Relaxed structures from a DFT study of the gas-phase oxidative addition Ni(CO)3 + PH3 → NiH(PH2)(CO)3

They can include metastable forms and fragments. Learned potentials proposed many of the starting structures.

A free molecule (3 C, 3 H, 1 Ni, 3 O and 1 P atoms, singlet), relaxed in ωB97X-D3(BJ):
11
pbc="F F F"
Ni -0.278 -0.23 0.358
C 0.839 -0.181 1.81
O 1.522 -0.169 2.714
C 0 -1.415 -0.986
O 0.177 -2.152 -1.831
C -1.792 0.803 0.399
O -2.738 1.426 0.428
H -1.043 -1.289 1.044
P 0.925 1.376 -0.766
H 0.33 1.238 -2.049
H 2.057 0.594 -1.122

The reactants' complex (3 C, 3 H, 1 Ni, 3 O and 1 P atoms, singlet), relaxed in ωB97X-D3(BJ):
11
pbc="F F F"
Ni 0.085 0.606 -0.127
C 0.966 0.692 -1.721
O 1.515 0.727 -2.719
C 1.078 1.292 1.24
O 1.699 1.703 2.103
C -1.571 1.363 -0.217
O -2.614 1.819 -0.268
P -0.216 -1.529 0.318
H -1.509 -2.029 0.59
H 0.424 -2.127 1.427
H 0.143 -2.516 -0.627

The reactants' complex (3 C, 3 H, 1 Ni, 3 O and 1 P atoms, singlet), relaxed in ωB97X-V:
11
pbc="F F F"
Ni 0.085 0.601 -0.126
C 0.963 0.698 -1.719
O 1.513 0.75 -2.716
C 1.077 1.296 1.235
O 1.698 1.722 2.091
C -1.566 1.367 -0.217
O -2.603 1.838 -0.271
P -0.218 -1.546 0.322
H -1.513 -2.048 0.588
H 0.418 -2.144 1.433
H 0.145 -2.534 -0.622

An intermediate (3 C, 3 H, 1 Ni, 3 O and 1 P atoms, singlet), relaxed in ωB97X-D3(BJ):
11
pbc="F F F"
Ni -0.406 -0.351 0.196
C -0.382 -1.809 -0.902
O -0.412 -2.733 -1.566
C 0.057 -0.723 1.922
O 0.299 -0.974 3.005
C -2.008 0.535 0.104
O -3.013 1.065 0.056
P 0.93 1.545 -0.727
H 2.023 1.995 0.054
H 1.709 1.279 -1.879
H 1.204 0.17 -0.262
